1. Ru [P63/mmc], Ga_Ru at the (10-11) CTB: r²SCAN (remark: not checked against measurements) segregation energy (on the tighter site in the fault plane, negative if bound) -0.485 eV
2. Nb [Im-3m], Ge_Nb at the (112) CTB, after sliding sideways from the ideal structure: PBEsol on r²SCAN geometries (remark: not checked against measurements; the reference site may not be converged) segregation energy (on the site nearest the fault plane, negative if bound) -0.113 eV
3. AlN [P63mc], As on N's site at the I2 stacking fault on (0001), charge 0: r²SCAN (remark: not checked against measurements) segregation energy (on the site nearest the fault plane, negative if bound) -0.315 eV, change in the fault energy per 1% of sites (estimated for a dilute random solution) -1.4 mJ/m²
4. Al [Fm-3m], vacant Al site at the coherent twin boundary lying on the (111) plane: RPBE on rescaled r²SCAN geometries (VASP) (remark: not checked against measurements) segregation energy (on the site nearest the fault plane, negative if bound) 0.054 eV, segregation energy (on the lowest site near the fault, negative if bound) -0.044 eV
5. GaN [P63mc], Zn_Ga at the inversion domain boundary with the IDB* structure on the (10-10) plane, charge -1: PBEsol on r²SCAN geometries (remark: not checked against measurements) segregation energy (on the site nearest the fault plane, negative if bound) -0.055 eV
6. GaP [F-43m], interstitial He at the antiphase boundary on (110), after sliding sideways from the ideal structure, charge 0: PBEsol on rescaled r²SCAN geometries (VASP) (remark: not checked against measurements) segregation energy (on the lowest site in the fault, negative if bound) 0.008 eV, segregation energy (on the lowest site near the fault, negative if bound) -0.028 eV
7. Ir [Fm-3m], Rh replacing Ir at the peak of the γ-surface path for a 1/6[11-2] displacement on (111): r²SCAN (remark: not checked against measurements) segregation energy (on the site nearest the fault plane, negative if bound) -0.057 eV, change in the fault energy per 1% of sites (estimated for a dilute random solution) -1.8 mJ/m²
8. Cu [Fm-3m], Co replacing Cu at the peak of the γ-surface path for a 1/6[11-2] displacement on (111): RPBE on r²SCAN geometries (remark: not checked against measurements) segregation energy (on the site nearest the fault plane, negative if bound) 0.036 eV, segregation energy (on the lowest site near the fault, negative if bound) -0.003 eV
9. SeZn [F-43m], substitutional Ga on the Zn site at the (111) intrinsic stacking fault, charge +1: r²SCAN (remark: not checked against measurements) segregation energy (on the site nearest the fault plane, negative if bound, from the side of the polar fault on which the guest's energy is lower) 0.003 eV, segregation energy (on the lowest site near the fault, negative if bound, from the side of the polar fault on which the guest's energy is lower) -0.003 eV
10. W [Im-3m], Ca replacing W at the peak of the γ-surface path for a 1/2[11-1] displacement on (112): RPBE on r²SCAN geometries (remark: not checked against measurements) segregation energy (on the site nearest the fault plane, negative if bound) -0.893 eV
11. OZn [P63mc], P substituting for O at a prismatic stacking fault (PSF) on (11-20), with a shift of 1/2[1-101], charge -1: r²SCAN (remark: not checked against measurements) segregation energy (on the site nearest the fault plane, negative if bound) -0.255 eV
12. Si2Ta [P6222], In substituting for Si at the (0001) stacking fault, with a shift of 1/6[2-1-10]: RPBE on r²SCAN geometries (remark: not checked against measurements) segregation energy (on the site nearest the fault plane, negative if bound) -0.080 eV, segregation energy (on the lowest site near the fault, negative if bound) -0.161 eV
13. TeZn [F-43m], substitutional Ag on the Zn site at the (111) intrinsic stacking fault, charge -1: PBEsol on r²SCAN geometries (remark: not checked against measurements) segregation energy (on the site nearest the fault plane, negative if bound, from the side of the polar fault on which the guest's energy is lower) 0.005 eV
14. BN [F-43m], substitutional Be on the B site at the (111) intrinsic stacking fault, charge -1: r²SCAN (remark: not checked against measurements) segregation energy (on the site nearest the fault plane, negative if bound, from the side of the polar fault on which the guest's energy is lower) -0.055 eV
15. Al3Sc [Pm-3m], Sc on Al's site at the antiphase boundary on (111), with a shift of 1/2[1-10]: PBEsol on rescaled r²SCAN geometries (VASP) (remark: not checked against measurements) segregation energy (on the site nearest the fault plane, negative if bound) -0.242 eV, segregation energy (on the lowest site near the fault, negative if bound) -1.279 eV
16. CSi [P63mc], substitutional Sc on the Si site at the (5,3) triple Shockley stacking fault on the (0001) plane, 4H polytype, Zhdanov numbers counted towards the Si face, charge -1: PBEsol on rescaled r²SCAN geometries (VASP) (remark: not checked against measurements; uncertain by about 0.01 eV from the potential step across the fault) segregation energy (on the site nearest the fault plane, negative if bound, from the bulk's cubic site, from the side of the polar fault on which the guest's energy is lower) 0.290 eV, segregation energy (on the lowest site near the fault, negative if bound, from the bulk's cubic site, from the side of the polar fault on which the guest's energy is lower) 0.086 eV
17. NTi [Fm-3m], Ta replacing Ti at the peak of the γ-surface path for a 1/2[1-10] displacement on (110): r²SCAN (remark: not checked against measurements) segregation energy (on the site nearest the fault plane, negative if bound) -0.131 eV
18. Ta [Im-3m], Ni replacing Ta at the peak of the γ-surface path for a 1/2[1-11] displacement on (110): PBEsol on r²SCAN geometries (remark: not checked against measurements) segregation energy (on the site nearest the fault plane, negative if bound) -0.059 eV
19. one S atom filling a single Si vacancy 0.6 Å beneath the Co/Si-terminated (100) facet of CoSi, S relaxes off the site: RPBE on rescaled rev-vdW-DF2 geometries (remark: the same calculation in rev-vdW-DF2 missed its lab check on pure metals) segregation energy (from the like site 4.4 Å deep, negative if this site is favored) -1.66 eV
20. Ge [Fd-3m], P_Ge at the (111) CTB, charge +1: HSE06 on r²SCAN geometries (VASP) (remark: not checked against measurements) segregation energy (on the site nearest the fault plane, negative if bound) -0.016 eV, segregation energy (on the lowest site near the fault, negative if bound) -0.019 eV
21. Sn in place of one Rh atom 0.8 Å below the Si-terminated MnP-type RhSi(011) surface, axes b < a < c, Sn relaxes off the site: rev-vdW-DF2 (remark: this method missed its lab check on pure metals; reference state: a whole plane shifted sideways, so it may depend on the slab's size) segregation energy (from the like site 3.3 Å deep, negative if this site is favored) -1.62 eV
22. Ga in place of one Si atom 0.6 Å below the Ni-terminated δ-Ni2Si(100) surface, axes b < a < c: RPBE on rescaled rev-vdW-DF2 geometries (remark: the same calculation in rev-vdW-DF2 missed its lab check on pure metals) segregation energy (from the like site 3.5 Å deep, negative if this site is favored) -0.14 eV
23. Mo [Im-3m], Pt replacing Mo at the peak of the γ-surface path for a 1/2[11-1] displacement on (112): r²SCAN (remark: not checked against measurements) segregation energy (on the site nearest the fault plane, negative if bound) -1.101 eV
24. single Pt-for-Si substitution in the terminating Si plane of IrSi(011), axes b < a < c: BEEF-vdW on rescaled rev-vdW-DF2 geometries (remark: the same calculation in rev-vdW-DF2 missed its lab check on pure metals; reference state: a whole plane shifted sideways, so it may depend on the slab's size) segregation energy (from the like site 4.5 Å deep, negative if this site is favored) -1.23 eV